DFT results

With rVV10, we obtain for a 2D sheet of VTeSe4 (C2/m) (layer number N = 1) an avg. NN distance rNN of 2.605 angstrom, a vertical height h between the lowest and highest atoms of 3.160 angstrom, a lattice parameter a of 3.704 angstrom and a lattice constant b of 6.806 angstrom.
Calculations on a (001)-oriented nickel tantalate surface (P4_2/mnm) (9.0 Å thick layer) with HSE06 hybrid DFT yield an avg. NN distance rNN of 1.875 angstrom, an extent of the slab's atomic coordinates along the surface normal of 8.393 angstrom and a separation of the closest pair of atoms of 1.853 angstrom.
With r2SCAN meta-GGA, we obtain for a (010)-oriented Ti5Nb surface (Amm2) (4.9 Å thick layer) an avg. NN distance rNN of 2.678 angstrom, an extent of the slab's atomic coordinates along the surface normal of 3.071 angstrom and a separation of the closest pair of atoms of 2.613 angstrom.
With r2SCAN meta-GGA, we obtain for a (110)-oriented Ag3Cu7 surface (P4mm) (3.9 Å thick layer) an avg. NN distance rNN of 2.467 angstrom, an extent of the slab's atomic coordinates along the surface normal of 2.077 angstrom and a separation of the closest pair of atoms of 2.371 angstrom.
With r2SCAN meta-GGA, we obtain for a (100)-oriented CoNi4Cu5 surface (C2/m) (6.2 Å thick layer) an avg. NN distance rNN of 2.398 angstrom, an extent of the slab's atomic coordinates along the surface normal of 4.898 angstrom and a separation of the closest pair of atoms of 2.325 angstrom.
With r2SCAN meta-GGA, we obtain for a (10-10)-oriented Nb4V2C3 surface (P31m) (13.7 Å thick layer) an avg. NN distance rNN of 2.070 angstrom, an extent of the slab's atomic coordinates along the surface normal of 12.22 angstrom and a separation of the closest pair of atoms of 1.953 angstrom.
Calculations on a (100)-oriented Fe2ZrSi2 surface (I4/mmm) (3.8 Å thick layer) with GGA-PBEsol yield an avg. NN distance rNN of 2.353 angstrom, an extent of the slab's atomic coordinates along the surface normal of 2.812 angstrom and a separation of the closest pair of atoms of 2.313 angstrom.
With r2SCAN meta-GGA, we obtain for a (010)-oriented BaSr2Ga2Si2 surface (Immm) (12.1 Å thick layer) an avg. NN distance rNN of 2.847 angstrom, an extent of the slab's atomic coordinates along the surface normal of 10.02 angstrom and a separation of the closest pair of atoms of 2.455 angstrom.
Calculations on a (010)-oriented PtPdTe2Se2 surface (Pc) (13.0 Å thick layer) with r2SCAN meta-GGA yield an avg. NN distance rNN of 2.610 angstrom, an extent of the slab's atomic coordinates along the surface normal of 11.47 angstrom and a separation of the closest pair of atoms of 2.551 angstrom.
With GGA-PBEsol, we obtain for a (110)-oriented CrNi5 surface (P4/mmm) (3.5 Å thick layer) an avg. NN distance rNN of 2.337 angstrom, an extent of the slab's atomic coordinates along the surface normal of 1.640 angstrom and a separation of the closest pair of atoms of 2.229 angstrom.
Calculations on a 2D sheet of TaPtSe3Te (Cm) (layer number N = 1) with r2SCAN+D3(BJ) yield an avg. NN distance rNN of 2.543 angstrom, a vertical height h between the lowest and highest atoms of 3.512 angstrom, a lattice parameter a of 3.633 angstrom and a lattice constant b of 6.132 angstrom.
With r2SCAN meta-GGA, we obtain for a (0001)-oriented V2WMo2 surface (R-3m) (13.3 Å thick layer) an avg. NN distance rNN of 2.530 angstrom, an extent of the slab's atomic coordinates along the surface normal of 11.90 angstrom and a separation of the closest pair of atoms of 2.350 angstrom.
Calculations on the (10-10) surface of Fe3Co2Pt (P-3m1) (10.5 Å film) with GGA-PBEsol yield an avg. NN distance rNN of 2.372 angstrom, an extent of the slab's atomic coordinates along the surface normal of 9.008 angstrom and a separation of the closest pair of atoms of 2.244 angstrom.
Calculations on a (0001)-oriented Au2AgZn4 surface (R-3m) (13.8 Å thick layer) with r2SCAN meta-GGA yield an avg. NN distance rNN of 2.591 angstrom, an extent of the slab's atomic coordinates along the surface normal of 11.97 angstrom and a separation of the closest pair of atoms of 2.550 angstrom.
Calculations on the (110) surface of CoCr2Se4 (C2/m) (3.4 Å film) with r2SCAN meta-GGA yield an avg. NN distance rNN of 2.400 angstrom, an extent of the slab's atomic coordinates along the surface normal of 2.377 angstrom and a separation of the closest pair of atoms of 2.397 angstrom.
With r2SCAN meta-GGA, we obtain for the (0001) surface of Nb3Se4 (P63/m) (3.4 Å film) an avg. NN distance rNN of 2.551 angstrom, an extent of the slab's atomic coordinates along the surface normal of 4.229 angstrom and a separation of the closest pair of atoms of 2.546 angstrom.